DFT results

reaction of adsorbed TaF₅ with adsorbed H to form adsorbed TaF₄ and adsorbed HF on the Si-terminated (10-12) facet of TaSi₂
functional: rev-vdW-DF2
remark: the barrier may be too low, as DFT didn't follow the whole path
tantalum-fluorine distance in the activated complex (bond being broken): 3.08 Å
F–H distance in the transition state, forming bond: 0.96 Å
magnitude of the TS imaginary frequency with the slab atoms held fixed: 46 cm^-1
net Bader charge on the adsorbate in the activated complex: -0.23 e
zero-point vibrational energy correction to the forward reaction barrier: 0.05 eV

hexagonal carborundum (SiC) (space group P6₃mc, No. 186), recoiling C atom, 4H stacking, struck atom on one of the non-equivalent sites with 4 Si first neighbours, 0 K cell of 192 atoms, knock-on direction [-0.03 -0.97 1 0.8], tilted 57° from the vector to a bonded neighbour, Si atom 4.1 Å ahead along the recoil line and 1.6 Å off it, individual trajectory with 22.6 eV initial kinetic energy
functional: r2SCAN molecular dynamics
excess potential energy over the defect-free crystal at t = 272.11 fs: 15.32 eV
excess potential energy over the defect-free crystal at t = 407.2 fs: 13.94 eV

aqueous [As(C2H4NO2)(OH)2], seesaw, singlet, ligand bound by 1 amine N and 1 carboxyl O; ligand, in any protonation state: glycinate
functional: ωB97M-V/SMD//B3LYP-D4 with no outer waters
E(HOMO): -9.626 eV
LUMO energy (may be a diffuse state): 1.080 eV
continuum solvation energy: -160.6 kJ/mol
molecular dipole moment: 11.43 D

a-InGaZnO (In:Ga:Zn = 2:1:1), O atom (bonded to 4 In; 2.39 Å from the defect) at an O vacancy holding two H (charge 0; as two H on metals; the missing O was bonded to 1 In, 1 Ga and 1 Zn; nearest metals Zn at 1.5 Å, Ga at 2.0 Å, In at 2.2 Å, Ga at 2.8 Å and Zn at 3.7 Å)
functional: r2SCAN meta-GGA
remark: such values missed their lab check; a learned potential made the glass
oxygen-17 quadrupolar coupling C_Q: 2.71 MHz
quadrupolar asymmetry parameter η_Q: 0.42

CHCOH/Rh(111)
functional: detailed balance with unit sticking on optB88-vdW//rev-vdW-DF2
remark: the same calculation in rev-vdW-DF2 missed its lab check on binding energies
log10 of the thermal desorption rate constant k_des in s⁻¹ at 200 °C: -17.2
log10 of the thermal desorption rate constant k_des in s⁻¹ at 300 °C: -11.1
log10 of the thermal desorption rate constant k_des in s⁻¹ at 400 °C: -6.8

InP(110) surface carrying 2.7 adsorbed hydrogen atoms per nm², with no adsorbates beforehand, removal of one surface atom as InH(g), 1.47 nm² surface cell
functional: RPBE//r2SCAN+rVV10
remark: not checked against measurements; an upper bound
lowest removal energy found among the sites, with any ligands supplied by the surface: 2.74 eV

α-Al₂O₃(0001) following HBr adsorption on the bare surface to θ = 0.7 nm⁻², 1.37 nm² surface cell
functional: r2SCAN+rVV10
q_O from Bader analysis before modification, averaged over surface O that will bond to 1 added H: -1.71 e
⟨q_Bader⟩ after modification, surface O coordinated by 1 added H: -1.52 e
initial mean bond distance to back-bonded Al neighbours, intact bonds, for surface O that takes up 1 added H: 1.791 Å
average backbond length to Al after the modification for surface O bound to 1 of the added H (intact backbonds only): 1.953 Å

Sb adatom on a freestanding 1T-phase SnS₂ monolayer
functional: HSE06 hybrid DFT
remark: depends on the cell's size; not checked against measurements
binding energy of the free neutral atom to the sheet (positive if bound): 0.61 eV

aqueous cleavage of the Si-O bond of Si(OH)-O at a bridgehead of the cage Si(OSiH2O)3SiH (a cluster model of SiO2) by acid hydrolysis with H3O⁺, associative pathway, 3 additional explicit waters, etchant concentration 1 mol/L
functional: B3LYP-D4/C-PCM
remark: this method missed its lab check; probably too high, as the hydronium must stay beside the bond
Gibbs energy change at 25 °C on going from the structure at the foot of the ωB97M-V barrier to the one at its top: 98.7 kJ/mol

tetragonal zirconium(IV) silicate (ZrSiO₄) (space group I4₁/amd, No. 141), point defect Nb_Si
functional: HSE06 hybrid DFT
remark: this method missed its lab check
max. stable charge state q: 1 e
q_min (lowest stable charge state): -1 e

GaAl7N8 (space group Cm), Mo on Ga's site, an ordered alloy
functional: HSE06 hybrid DFT
remark: less sure for a partly filled d or f shell; a charge may not be stable; the host's gap may be too narrow
transition level ε(-/2-) measured from the VBM: 5.04 eV
transition level ε(-/2-) measured down from the CBM: 0.19 eV

β-Si3N4(0001) with 6.0 NH2 and 6.0 NH per nm², etch step (*N)2(*NH)Si(NH2) + HF(g) → (*N)2(*NH)SiF + NH3(g) (HF replacing NH2), 1.50 nm² cell
functional: rev-vdW-DF2//r2SCAN+rVV10
remark: not checked against measurements
adsorption energy of the unreacted molecule (negative = exothermic): -0.73 eV
reaction energy at infinite separation of both reactants and products: -0.94 eV
reaction energy before product desorption, relative to the separated reactants: -1.22 eV
desorption energy of the gaseous reaction product: 0.28 eV

anatase TiO₂ supercell of 12 formula units with 2 Mg and 4 Ta substituting for Ti, lowest in energy of the arrangements tried, relaxed to σ_ij = 0, P-1 space group, indexed on the ideal anatase cell with a ≤ b
functional: PBEsol on r2SCAN+rVV10 geometries
remark: this method missed its lab check
optical relative permittivity parallel to a: 5.63
optical dielectric constant along the b axis: 5.60
c-axis electronic dielectric constant: 5.18

reaction MoHCp2* → MoCp2* + H* on Mo(321)
functional: RPBE//rev-vdW-DF2
E_a from the adsorbed reactant: 0.03 eV

B3 aluminum monophosphide, point defect Cu_Al, -2 charge state, excluding phonon scattering by free carriers
functional: PBEsol (partly with r2SCAN force constants) + T-matrix and Boltzmann transport
remark: the same calculation in r2SCAN missed its lab check on dopants that give free carriers; the defect's scattering is probably a little low
defect concentration for a 10% reduction in lattice thermal conductivity at 300 K: 6.5e+18 per cm³
defect concentration for a 50% reduction in lattice thermal conductivity at 300 K: 1.3e+20 per cm³

gas-phase dissociation GeMe2(iPr) → GeMe2 + iPr
functional: ωB97M-V//ωB97X-D3(BJ)
remark: not checked against measurements; a structure keeps a stray imaginary mode
bond dissociation energy D_0: 1.70 eV